We ran ωB97M-V/C-PCM//B3LYP-D4 on the oxidation of the Ge-Si bond of GeH(SiH3)2-SiH3, a molecular model of SiGe, by CH₃C(O)OOH with HF in aqueous solution (3 further explicit waters, etchant at 1 mol/L, its parts already together, one-step oxidation) (remark: this method missed its lab check) and found that its ΔG(separated reactants → reactant complex) at 25 °C is 36.0 kJ/mol, its ΔG‡ relative to separated reactants for Ge-O bond formation, Si-O bond formation, Ge-Si bond breaking, O-O bond breaking and 4 H transfers, 25 °C is 128.5 kJ/mol and its product-complex free energy at 25 °C, referenced to the free reactants is -386.8 kJ/mol.
We ran r2SCAN-D4/SMD//B3LYP-D4 on the aqueous cleavage of the Ge-Si bond of Ge(OH)-Si at a corner of a ten-atom cage cut from silicon and capped with H, as on a (111) face, with Si elsewhere (a cluster model of SiGe) by OH⁻ (3 further explicit waters, etchant at 1 mol/L, associative path) (remark: this method missed its lab check) and found that its ΔG(separated reactants → reactant complex) at 25 °C is -2.1 kJ/mol, its Gibbs free energy of the first transition state (Ge-O bond formation) relative to the separated reactants at 25 °C is 57.8 kJ/mol, its ΔG(INT1, adduct) at 25 °C relative to separated reactants is 52.4 kJ/mol, its Gibbs free energy change at 25 °C from the separated reactants to the second intermediate, with the bond broken and a new group bonded to the central atom is 67.6 kJ/mol, its TS3 free energy referenced to the free reactants (H transfer, 25 °C) is 80.7 kJ/mol and its product-complex free energy at 25 °C, referenced to the free reactants is 9.1 kJ/mol.
We ran ωB97M-V/SMD//B3LYP-D4 on acid-mediated (H3O⁺) hydrolytic scission of the Si–O bond in aqueous Si(OH)3-OTi(OH)3 (a molecular model of titanium silicate) (3 further explicit waters, etchant at 1 mol/L, associative path) (remark: this method missed its lab check; includes the metal's uptake of water; the metal may hold too few waters; forms with a further bridge, which can be much lower, were left out) and found that its ΔG(separated reactants → reactant complex) at 25 °C is -8.8 kJ/mol, its ΔG_TS1 referenced to the separate reactants (Si–O bond making and H transfer, T = 25 °C) is 44.8 kJ/mol, its Gibbs energy of the addition intermediate at 25 °C measured from the isolated reactants is 34.9 kJ/mol, its ΔG_TS2 relative to the free reactants (Si-O breaking, T = 25 °C) is 40.1 kJ/mol and its product-complex free energy at 25 °C, referenced to the free reactants is 11.6 kJ/mol.
We ran r2SCAN-D4/SMD//B3LYP-D4 on the aqueous cleavage of the Ge-O bond of Ge(GeH3)3-OGeH3 (a cluster model of germanium's native oxide) by F⁻ (3 further explicit waters, etchant at 1 mol/L, associative path) (remark: this method missed its lab check) and found that its ΔG(separated reactants → reactant complex) at 25 °C is 28.6 kJ/mol, its Gibbs energy of the addition intermediate at 25 °C measured from the isolated reactants is 41.6 kJ/mol and its product-complex free energy at 25 °C, referenced to the free reactants is 54.4 kJ/mol.
We ran ωB97M-V/SMD//B3LYP-D4 on the aqueous cleavage of the Ge-Si bond of GeH2F-SiH3 (a cluster model of SiGe) by F⁻ (3 further explicit waters, etchant at 1 mol/L, direct path with no adduct) (remark: this method missed its lab check) and found that its ΔG(separated reactants → reactant complex) at 25 °C is 37.2 kJ/mol, its Gibbs energy of the first transition state relative to the separated reactants (Ge-F forms, Ge-O forms and Ge-Si breaks, 25 °C) is 144.5 kJ/mol, its Gibbs free energy of the intermediate (bond cleaved, new group on the central atom) relative to the separated reactants at 25 °C is 133.8 kJ/mol, its ΔG‡(TS2, H transfer) measured from the separated reactants at 25 °C is 135.4 kJ/mol and its product-complex free energy at 25 °C, referenced to the free reactants is -11.4 kJ/mol.
We ran LC-ωPBE-D3(BJ)/SMD//B3LYP-D4 on the aqueous cleavage of the Zr-O bond of ZrF3-OSi(OH)3 (a cluster model of a silicate of Zr) by HF with H3O⁺ (3 further explicit waters, etchant at 1 mol/L, its parts already together, a path on which the metal first binds the new group) (remark: this method missed its lab check; includes the metal's uptake of water; the metal may hold too few waters; forms with a further bridge, which can be much lower, were left out) and found that its ΔG(separated reactants → reactant complex) at 25 °C is -45.7 kJ/mol, its Gibbs free energy of the first transition state (Zr-F bond formation) relative to the separated reactants at 25 °C is -10.0 kJ/mol, its free energy of intermediate 1 (bond not yet cleaved, new ligand other than water bound to the metal) at 25 °C with respect to the separated reactants is -10.8 kJ/mol, its ΔG(separated reactants → Int2) at 25 °C, with the bond still intact and a new ligand other than water on the metal is -60.2 kJ/mol, its TS3 free energy referenced to the free reactants (H transfer, 25 °C) is -57.1 kJ/mol and its ΔG(separated reactants → Int3, 25 °C) with the bond unbroken and a new metal-bound group other than H₂O is -58.6 kJ/mol.
When Al–N bond oxidation in Al(OH)2(H2O)-NH2 (AlN cluster model) by aqueous Br2 (3 further explicit waters, etchant at 1 mol/L, multistep oxidation) is calculated with ωB97M-V/SMD//B3LYP-D4 (remark: this method missed its lab check; includes the metal's uptake of water; the metal may hold too few waters), the ΔG(separated reactants → reactant complex) at 25 °C is 22.3 kJ/mol, the Gibbs free energy of the first transition state (N-Br bond formation) relative to the separated reactants at 25 °C is 99.3 kJ/mol, the ΔG_rel of the first intermediate vs. separated reactants, bond still intact, metal without any new group except water, 25 °C is 32.4 kJ/mol, the ΔG_INT2 vs. infinitely separated reactants, intact bond and no new non-aqua ligand at the metal after oxidant scission, 25 °C is 12.3 kJ/mol and the product-complex free energy at 25 °C, referenced to the free reactants is 11.4 kJ/mol.
When the H3PO4-aided aqueous reaction of water with the SiCN model cluster Si(OH)3-N(CH3)SiH3 that breaks the Si–N bond (3 further explicit waters, etchant at 1 mol/L, associative path) is calculated with LC-ωPBE-D3(BJ)/SMD//B3LYP-D4 (remark: this method missed its lab check), the ΔG(separated reactants → reactant complex) at 25 °C is 11.5 kJ/mol, the Gibbs free energy of the first transition state (Si-O bond formation) relative to the separated reactants at 25 °C is 33.4 kJ/mol, the ΔG(INT1, adduct) at 25 °C relative to separated reactants is 19.8 kJ/mol, the Gibbs free energy change from the separated reactants to the second intermediate, an adduct, at 25 °C is 18.5 kJ/mol and the product-complex free energy at 25 °C, referenced to the free reactants is -53.2 kJ/mol.
We ran ωB97M-V/C-PCM//B3LYP-D4 on the combined attack of HF and H3O⁺ on a Ga(OH)2(H2O)-OGa(OH)2(H2O) cluster representing Ga2O3 with Ga–O bond rupture in aqueous medium (3 further explicit waters, etchant at 1 mol/L, its parts already together, a path on which the metal first binds the new group) (remark: this method missed its lab check; includes the metal's uptake of water; the metal may hold too few waters; forms with a further bridge, which can be much lower, were left out) and found that its ΔG(separated reactants → reactant complex) at 25 °C is -63.7 kJ/mol, its Gibbs free energy of the first transition state (Ga-F bond formation) relative to the separated reactants at 25 °C is -46.7 kJ/mol and its product-complex free energy at 25 °C, referenced to the free reactants is -88.0 kJ/mol.
When the Si-O bond of Si(OH)2-O in the Si(OH)2O(SiH2O)3 ring broken by aqueous H2PO4⁻, as a cluster model of SiO2 (3 further explicit waters, etchant at 1 mol/L, associative path) is calculated with ωB97M-V/SMD//B3LYP-D4 (remark: this method missed its lab check), the ΔG(separated reactants → reactant complex) at 25 °C is 8.4 kJ/mol, the Gibbs free energy of the first transition state (Si-O bond formation) relative to the separated reactants at 25 °C is 40.4 kJ/mol, the ΔG(INT1, adduct) at 25 °C relative to separated reactants is 36.4 kJ/mol, the ΔG‡(TS2, H transfer) measured from the separated reactants at 25 °C is 68.5 kJ/mol, the Gibbs free energy change from the separated reactants to the second intermediate, an adduct, at 25 °C is 65.3 kJ/mol and the product-complex free energy at 25 °C, referenced to the free reactants is 6.8 kJ/mol.
When the aqueous cleavage of the Si-O bond of Si(NH2)(OH)2-OSiH3 (a cluster model of silicon oxynitride) by H2F3⁻ (3 further explicit waters, etchant at 1 mol/L, associative path) is calculated with PBE0-D3(BJ)/SMD//B3LYP-D4 (remark: this method missed its lab check), the ΔG(separated reactants → reactant complex) at 25 °C is -5.8 kJ/mol, the Gibbs free energy of the first transition state (Si-F bond formation) relative to the separated reactants at 25 °C is 29.3 kJ/mol, the ΔG(INT1, adduct) at 25 °C relative to separated reactants is -35.1 kJ/mol, the ΔG(TS2, Si–F formation + H transfer) vs. separated reactants at 25 °C is 10.7 kJ/mol, the Gibbs free energy change from the separated reactants to the second intermediate, an adduct, at 25 °C is -14.0 kJ/mol and the TS3 free energy referenced to the free reactants (H transfer, 25 °C) is -6.8 kJ/mol.
When the aqueous cleavage of the B-O bond of B(OH)2-OSi(OH)3 (a cluster model of borosilicate glass) by HF (no further explicit waters, etchant at 1 mol/L, associative path) is calculated with DLPNO-CCSD(T)/CBS//B3LYP-D4 plus ωB97M-V/SMD solvation (remark: this method missed its lab check), the ΔG(separated reactants → reactant complex) at 25 °C is 10.9 kJ/mol, the ΔG(INT1, adduct) at 25 °C relative to separated reactants is 80.3 kJ/mol, the ΔG‡(TS2, H transfer) measured from the separated reactants at 25 °C is 92.1 kJ/mol, the Gibbs free energy change from the separated reactants to the second intermediate, an adduct, at 25 °C is 9.2 kJ/mol, the Gibbs free energy of TS3 (B-O bond cleavage and H transfer) relative to the separated reactants at 25 °C is 111.4 kJ/mol and the product-complex free energy at 25 °C, referenced to the free reactants is -4.6 kJ/mol.
When the aqueous cleavage of the In-N bond of InCl2(H2O)-NHIn(OH)2(H2O) (a cluster model of InN) by HF with H3O⁺ (3 further explicit waters, etchant at 1 mol/L, its parts already together, a path on which the metal first binds the new group) is calculated with PBE0-D3(BJ)/SMD//B3LYP-D4 (remark: this method missed its lab check; includes the metal's uptake of water; the metal may hold too few waters; forms with a further bridge, which can be much lower, were left out), the ΔG(separated reactants → reactant complex) at 25 °C is -80.0 kJ/mol, the Gibbs free energy of the first transition state (In-F bond formation) relative to the separated reactants at 25 °C is -60.2 kJ/mol, the intermediate free energy referenced to the free reactants (bond not yet broken, entering group other than water bonded to the metal, 25 °C) is -83.3 kJ/mol and the ΔG(TS2, In–N cleavage + H transfer) vs. separated reactants at 25 °C is -14.6 kJ/mol.
We ran ωB97M-V/SMD//B3LYP-D4 on the aqueous cleavage of the Si-O bond of Si(CH3)2-O in the ring Si(CH3)2O(SiH2O)3 (a cluster model of a low-k organosilicate) by water (helped by H3PO4) (3 further explicit waters, etchant at 1 mol/L, direct path with no adduct) (remark: this method missed its lab check) and found that its ΔG(separated reactants → reactant complex) at 25 °C is 22.7 kJ/mol, its Gibbs energy of activation Δ‡G at 25 °C referenced to the separated reactants (Si–O bond making and breaking, 2 hydrogen transfers) is 104.3 kJ/mol and its product-complex free energy at 25 °C, referenced to the free reactants is 32.9 kJ/mol.
We ran ωB97M-V/SMD//B3LYP-D4 on the aqueous oxidation of the Si-Si bond of Si(OH)3-Si(SiH3)3 (a cluster model of silicon) by peracetic acid (3 further explicit waters, etchant at 1 mol/L, multistep oxidation) (remark: this method missed its lab check) and found that its ΔG(separated reactants → reactant complex) at 25 °C is 14.8 kJ/mol, its ΔG_TS1 referenced to the separate reactants (Si–O bond making and H transfer, T = 25 °C) is 68.5 kJ/mol, its ΔG(INT1, adduct) at 25 °C relative to separated reactants is 62.6 kJ/mol, its Gibbs free energy change from the separated reactants to the second intermediate, an adduct, at 25 °C is 44.6 kJ/mol, its Gibbs energy of the third transition state relative to the separated reactants (Si-O forming, Si-Si breaking, O-O breaking and H transfer, 25 °C) is 66.5 kJ/mol and its product-complex free energy at 25 °C, referenced to the free reactants is -504.1 kJ/mol.
We ran ωB97M-V/C-PCM//B3LYP-D4 on the oxidation of SiH2(OH)-SiH3 (a cluster analogue of silicon) at its Si-Si linkage by H2O2 plus NH3 in aqueous media (3 further explicit waters, etchant at 1 mol/L, its parts already together, multistep oxidation) (remark: this method missed its lab check) and found that its ΔG(separated reactants → reactant complex) at 25 °C is 22.1 kJ/mol, its ΔG_TS1 referenced to the separate reactants (Si–O bond making and H transfer, T = 25 °C) is 41.6 kJ/mol, its Gibbs energy of the addition intermediate at 25 °C measured from the isolated reactants is 38.5 kJ/mol, its ΔG(TS2) vs. separated reactants (Si–O formation, Si–Si and O–O scission, H transfer, 25 °C) is 54.9 kJ/mol and its product-complex free energy at 25 °C, referenced to the free reactants is -518.0 kJ/mol.
We ran ωB97M-V/SMD//B3LYP-D4 on aqueous scission of the Si-Si bond in SiF2-Si by F⁻ together with NH4⁺ on the edge of a 10-atom silicon cage terminated with H, a cluster model of Si (100) (3 further explicit waters, etchant at 1 mol/L, its parts already together, associative path) (remark: this method missed its lab check) and found that its ΔG(separated reactants → reactant complex) at 25 °C is 10.8 kJ/mol, its Gibbs free energy of the first transition state (Si-F bond formation) relative to the separated reactants at 25 °C is 14.4 kJ/mol, its ΔG(INT1, adduct) at 25 °C relative to separated reactants is -13.3 kJ/mol, its Gibbs free energy change at 25 °C from the separated reactants to the second intermediate, with the bond broken and a new group bonded to the central atom is 35.3 kJ/mol, its free energy of the third intermediate, with the bond cleaved and a new group attached to the centre, with respect to the isolated reactants at 25 °C is 26.1 kJ/mol and its Gibbs free energy change at 25 °C from the separated reactants to transition state 4 (H-transfer step) is 32.5 kJ/mol.
When acid hydrolysis of the Si-C bond of SiF3-CH2F by H3O⁺ in water (cluster model of an as-deposited or plasma-treated low-k film) (3 further explicit waters, etchant at 1 mol/L, associative path) is calculated with ωB97M-V/C-PCM//B3LYP-D4 (remark: this method missed its lab check; probably too high, as the hydronium must stay beside the bond), the ΔG(separated reactants → reactant complex) at 25 °C is 40.0 kJ/mol, the ΔG(INT1, adduct) at 25 °C relative to separated reactants is 60.9 kJ/mol, the ΔG(TS2, 2 H transfers) vs. separated reactants at 25 °C is 75.8 kJ/mol, the Gibbs free energy change from the separated reactants to the second intermediate, an adduct, at 25 °C is 72.0 kJ/mol, the Gibbs energy of the third transition state relative to the separated reactants (Si-O forms, Si-C breaks and H transfer, 25 °C) is 187.0 kJ/mol and the product-complex free energy at 25 °C, referenced to the free reactants is -59.5 kJ/mol.
We ran LC-ωPBE-D3(BJ)/SMD//B3LYP-D4 on Ge–Si bond oxidation in GeH2(SiH3)-SiH3 (SiGe cluster model) by aqueous H2O2 (no further explicit waters, etchant at 1 mol/L, one-step oxidation) (remark: this method missed its lab check) and found that its ΔG(separated reactants → reactant complex) at 25 °C is 26.9 kJ/mol, its Gibbs free energy of the transition state (Ge–O and Si–O formation, Ge–Si and O–O cleavage) relative to the separated reactants at 25 °C is 172.5 kJ/mol and its product-complex free energy at 25 °C, referenced to the free reactants is -401.8 kJ/mol.
We ran PBE0-D3(BJ)/SMD//B3LYP-D4 on aqueous scission of the Si-Si bond in SiF2-Si by HF together with H3O⁺ on the edge of a 10-atom silicon cage terminated with H, a cluster model of Si (100) (3 further explicit waters, etchant at 1 mol/L, its parts already together, associative path) (remark: this method missed its lab check) and found that its ΔG(separated reactants → reactant complex) at 25 °C is 33.8 kJ/mol, its ΔG_TS1 referenced to the separate reactants (Si–F bond making and H transfer, T = 25 °C) is 58.5 kJ/mol, its ΔG(INT1, adduct) at 25 °C relative to separated reactants is 56.2 kJ/mol, its Gibbs free energy change at 25 °C from the separated reactants to the second intermediate, with the bond broken and a new group bonded to the central atom is 100.8 kJ/mol, its Gibbs free energy of TS3 (2 H transfers) relative to the separated reactants at 25 °C is 101.8 kJ/mol and its product-complex free energy at 25 °C, referenced to the free reactants is -55.1 kJ/mol.
When the aqueous cleavage of the B-O bond of BF2-OSi(OH)3 (a cluster model of borosilicate glass) by OH⁻ with N(CH3)4⁺ (3 further explicit waters, etchant at 1 mol/L, its parts already together, associative path) is calculated with ωB97M-V/SMD//B3LYP-D4 (remark: this method missed its lab check), the ΔG(separated reactants → reactant complex) at 25 °C is -28.6 kJ/mol, the ΔG(INT1, adduct) at 25 °C relative to separated reactants is -120.0 kJ/mol, the ΔG(TS2, 3 H transfers) vs. separated reactants at 25 °C is -18.1 kJ/mol, the Gibbs free energy change from the separated reactants to the second intermediate, an adduct, at 25 °C is -23.2 kJ/mol, the Gibbs energy ΔG of the B–O bond-breaking transition state TS3 at 25 °C referenced to infinitely separated reactants is -22.8 kJ/mol and the product-complex free energy at 25 °C, referenced to the free reactants is -116.5 kJ/mol.
We ran ωB97M-V/C-PCM//B3LYP-D4 on the aqueous cleavage of the Ge-Si bond of Ge(OH)2-Si on an edge of a ten-atom cage cut from silicon and capped with H, as on a (100) face, with Si elsewhere (a cluster model of SiGe) by F⁻ (3 further explicit waters, etchant at 1 mol/L, associative path) (remark: this method missed its lab check) and found that its ΔG(separated reactants → reactant complex) at 25 °C is 17.3 kJ/mol, its Gibbs free energy of the first transition state (Ge-F bond formation) relative to the separated reactants at 25 °C is 38.7 kJ/mol, its ΔG(INT1, adduct) at 25 °C relative to separated reactants is 24.5 kJ/mol, its Gibbs free energy change at 25 °C from the separated reactants to the second intermediate, with the bond broken and a new group bonded to the central atom is 82.6 kJ/mol, its TS3 free energy referenced to the free reactants (H transfer, 25 °C) is 106.4 kJ/mol and its product-complex free energy at 25 °C, referenced to the free reactants is 41.8 kJ/mol.
We ran LC-ωPBE-D3(BJ)/SMD//B3LYP-D4 on Hf–N bond cleavage in Hf(OH)3-NH2 (a cluster model of an oxidized hafnium nitride surface) by HF2⁻ in aqueous solution (3 further explicit waters, etchant at 1 mol/L, a path on which the metal first binds the new group) (remark: this method missed its lab check; includes the metal's uptake of water; the metal may hold too few waters) and found that its ΔG(separated reactants → reactant complex) at 25 °C is -112.4 kJ/mol, its Gibbs free energy of the first transition state (Hf-F bond formation) relative to the separated reactants at 25 °C is -76.0 kJ/mol, its free energy of intermediate 1 (bond not yet cleaved, new ligand other than water bound to the metal) at 25 °C with respect to the separated reactants is -151.3 kJ/mol, its Gibbs free energy of TS2 (Hf–F bond formation) relative to the separated reactants at 25 °C is -116.5 kJ/mol, its ΔG(separated reactants → Int2) at 25 °C, with the bond still intact and a new ligand other than water on the metal is -180.6 kJ/mol and its Gibbs energy ΔG of the Hf–N bond-breaking transition state TS3 at 25 °C referenced to infinitely separated reactants is -124.7 kJ/mol.
We ran LC-ωPBE-D3(BJ)/SMD//B3LYP-D4 on the aqueous cleavage of the Si-O bond of Si(OH)2-O in the ring Si(OH)2O(SiH2O) (a cluster model of strained SiO2) by HO2⁻ (keeping its O-O bond) (3 further explicit waters, etchant at 1 mol/L, associative path) (remark: this method missed its lab check) and found that its ΔG(separated reactants → reactant complex) at 25 °C is -21.2 kJ/mol, its Gibbs free energy of the first transition state (Si-O bond formation) relative to the separated reactants at 25 °C is 14.7 kJ/mol, its Gibbs energy of the addition intermediate at 25 °C measured from the isolated reactants is -45.4 kJ/mol, its ΔG_TS2 relative to the free reactants (Si-O breaking, T = 25 °C) is -40.5 kJ/mol and its product-complex free energy at 25 °C, referenced to the free reactants is -90.8 kJ/mol.